Simulation summary

RPBE predicts that rhombohedral ordered Cd₀.₅Hg₀.₅S [R3m] has a calculated smallest direct gap of 0.361 eV.
HSE06@PBE predicts that Al2PAs [P-4m2] (-1% biaxial strain in the (001) plane) has a calculated band gap of 1.8 eV.